First-principles data

Calculations on Sr$_2$Mg$_2$ZnAu$_3$Al$_4$ (space group Cm, #8) with SevenNet-l3i5 (machine-learned potential) yield a bulk modulus of 54 GPa.

Calculations on Re$_3$S$_2$Se$_2$Te$_2$ (space group P3m1, #156) with rev-vdW-DF2 yield a density of states within about 0.2 eV of the Fermi level of 0.953 states/eV per atom.

With HSE, we obtain for Hf$_4$Fe$_3$Zn (space group P4/mmm, #123) a formation energy of 0.0 eV per atom.

With r²SCAN, we obtain for ordered NbAl$_{0.5}$Ga$_{0.5}$ (space group F222, #22) a volume of 17 Å³ per atom.

Calculations on AuYO$_2$ (space group C2/m, #12) (cell parameters taken from AuBiO$_2$) with GGA-PBEsol (remark: doubtful) yield a hole mass (harmonic mean over directions) of 1.150 m_e.

Calculations on Ti7Ni6 (space group R-3m) with HSE yield a calculated band gap of 0.0 eV.

Calculations on C$_2$H$_8$MnN$_2$O$_4$Te$_2$ (space group P2$_1$/c, #14) (external pressure of 8 GPa) with rVV10 yield a volume of 11 Å³ per atom.

With HSE, we obtain for Ni$_8$B$_3$C (space group P422, #89) (biaxial ε$_∥$ = -1.2%, (110) plane) a calculated band gap of 0.0 eV.

Calculations on K$_4$LiCuAsP (space group Cm, #8) with PET-OMAD-S (machine-learned potential) (remark: without LO-TO splitting) yield a highest zone-center phonon of 480 cm⁻¹.

Calculations on C6H4ClNO (space group P21) with r2SCAN+D4 yield a volume of 12 Å³ per atom.

With SevenNet-0 (machine-learned potential), we obtain for ordered Sr$_{0.5}$Ca$_{0.5}$RuO$_3$ (space group C2/m, #12) a lowest optical phonon at the zone centre (negative if imaginary) of 57.81 cm⁻¹.

With r²SCAN, we obtain for HfWSe$_4$ (space group P2/m, #10) a density of states within about 0.2 eV of the Fermi level of 0.521 states/eV per atom.

With HSE, we obtain for GeAs$_4$STe$_6$ (space group P$\bar{3}$m1, #164) (biaxial ε$_∥$ = +1%, (0001) plane) a calculated smallest direct gap of 0.589 eV.

With MS1, we obtain for RuPdP (space group F$\bar{4}$3m, #216) a formation energy of -0.4 eV per atom.

Calculations on Zn$_2$SbMn$_3$O$_8$ (space group R$\bar{3}$m, #166) with HSE (remark: not the ground state) yield a calculated band gap of 0.0 eV.

With GGA-PBEsol, we obtain for Ga$_2$AlAs$_3$ (space group Cm, #8) a formation energy of -0.3 eV per atom.